Compound & Space group & System & Theory & Remark & Result \\
\hline
magnesium lead tin selenide (Mg2PbSnSe4) & Pmm2, #25 & neutral Pb(Sn), 32-atom cell & r²SCAN & - & theoretical widest gap near the Fermi level 1.086 eV; theoretical gap between filled and empty levels 1.086 eV \\
HfCu8In3 intermetallic & Cm, #8 & Sn(In) (next to 12 Cu, 3 Hf and 1 In), 1 in 9 & PET-OMAD-S (machine-learned potential) & - & substitution energy 0.14 eV \\
La6AgGa & I4/mmm & (100) surface, 8.0 Å film & HSEsol & - & theoretical band gap 0.00 eV \\
Sc3Rh4Cu intermetallic & R-3m, #166 & - & rev-vdW-DF2 & doubtful: it includes the strain energy of another functional's geometry & energy of formation -0.84 eV/atom \\
titanium tungsten nitride (TiWN) & I41md, #109 & (1 1 0) facet, 4.5 Å film & HSE06 & doubtful: it includes the strain energy of another functional's geometry & surface energy 3.08 J/m2 \\
CaMgGa2 intermetallic & P4/mmm, #123 & Al(Mg), 1 in 8 & optPBE-vdW & doubtful: it includes the strain energy of another functional's geometry & substitution energy 0.38 eV \\
Sc6Sn2N & Fm-3m & - & PBEsol & - & volume 19.5 Å³/atom \\
Pd4Au3Sn intermetallic & I4/mmm, #139 & (1 0 0) facet, 10.4 Å film & r²SCAN & - & mean distance to the nearest neighbour 2.747 Å; distance between the film's outermost nuclei 8.768 Å; shortest distance between two atoms 2.653 Å \\
Au3Zn13 intermetallic & Amm2, #38 & neutral Zn(Au) (next to 1 Au and 11 Zn), 32-atom cell & HSE06 & - & density of states within about 0.4 eV of the Fermi level 0.261 states/eV per atom \\
Cd5HgS4Se2 & P3m1 & neutral Se interstitial, 36-atom cell, from the pure elements & PBEsol & - & defect formation energy 1.38 eV \\
yttrium scandium indium nitride (YScInN3) & P4/nmm, #129 & - & HSE06 & - & theoretical smallest direct gap 1.653 eV; hole mass (harmonic mean over directions) 0.396 m_e \\
La6P5S & C2/m, #12 & Y(La) (site 2 of 2), 1 in 18 & HSE06 & - & density of states within about 0.4 eV of the Fermi level 0.166 states/eV per atom \\
aluminum vanadium oxide (Al2V2O7) & C2/c, #15 & neutral v(O) (site 3 of 4), 44-atom cell, from the pure elements & PBEsol & doubtful & defect formation energy 5.47 eV \\
Nb5W4 & I4/mmm & (110) surface, 13.7 Å film & vdW-DF3-opt1 & - & work function 4.74 eV \\
Sc4AgZn2In intermetallic & R-3m, #166 & Hg(Zn), 1 in 8 & PBEsol & - & density of states within about 0.4 eV of the Fermi level 0.880 states/eV per atom \\
Pd3Au2Al intermetallic & Cmmm, #65 & (0 1 0) facet, 6.2 Å film & r²SCAN & - & density of states within about 0.2 eV of the Fermi level 0.296 states/eV per atom \\
Ni2AuIn4 intermetallic & - & (10-11) slab, about 7 Å thick (on the ordered crystal's own axes) & r²SCAN & - & work function 4.10 eV \\
TlGeSbBr6 & P312, #149 & neutral H(i), 27-atom cell, from the pure elements & MACE-MPA-0+D3(BJ) (machine-learned potential) & - & defect formation energy 2.24 eV \\
lanthanum cobalt oxide (LaCoO3) & Pnma, #62 & (0 0 1) facet, 10.8 Å film & BEEF-vdW & - & net moment 0.38 μB/atom \\
barium iridium platinum germanide (Ba2IrPt3Ge4) & P-4m2, #115 & neutral Pt(i), 30-atom cell & r²SCAN+SOC & - & density of states within about 0.4 eV of the Fermi level 0.449 states/eV per atom \\
Nb2WSi3C6 & P3m1, #156 & - & r²SCAN & - & density of states within about 0.4 eV of the Fermi level 0.266 states/eV per atom \\
Ir6NiGa5 intermetallic & Immm, #71 & (0 0 1) facet, 19.1 Å film & PBEsol & - & net moment 0.08 μB/atom \\
niobium molybdenum nitride (Nb3MoN4) & P-6m2, #187 & neutral V(Nb) (site 1 of 2), 32-atom cell & r²SCAN & - & density of states within about 0.4 eV of the Fermi level 0.413 states/eV per atom \\
Ti4Co7Ge6 & Im-3m & Ga substituting for Ge, 1 in 12 & HSE06 & - & density of states within about 0.4 eV of the Fermi level 0.545 states/eV per atom \\
RbAgH2Br4 & I222 & (010) surface, 8.1 Å film & HSE06 & - & electron affinity 2.43 eV \\
indium gallium nitride (InGaN2) & - & (100) slab, about 8 Å thick ({11-20} on the underlying hexagonal axes), with Sc for the outermost In & HISS & - & theoretical band gap 2.92 eV \\
Sc3AgIn2 intermetallic & P4/mmm, #123 & (1 1 0) facet, 9.5 Å film & r²SCAN & - & mean distance to the nearest neighbour 2.950 Å; distance between the film's outermost nuclei 7.409 Å; shortest distance between two atoms 2.778 Å \\
1T-SiTe2 & P-3m1 & As substituting for Te, 1 in 36 & TASK & doubtful & density of states within about 0.4 eV of the Fermi level 0.264 states/eV per atom \\
NaLi4NBr2 & R-3m, #166 & neutral V(Na), 32-atom cell & r²SCAN & doubtful: the moment doesn't fit the electron count, so bands are partly filled on this k-mesh & net spin moment of the cell 0.778 μB; largest spin moment on one atom 0.188 μB \\
indium gallium aluminum antimonide (In2Ga2Al3Sb7) & Imm2, #44 & neutral Sb(In), 28-atom cell & mBEEF & - & theoretical gap between filled and empty levels 0.082 eV \\
Ti2Rh3 intermetallic & - & (001) slab, about 8 Å thick, with Ni for the outermost Rh & MS0 & - & density of states within about 0.2 eV of the Fermi level 1.116 states/eV per atom \\
Tl2ReCl2Br4 & C2/m, #12 & (0 0 1) facet, 11.8 Å film & r²SCAN+rVV10 & not the ground state & surface energy 0.17 J/m2 \\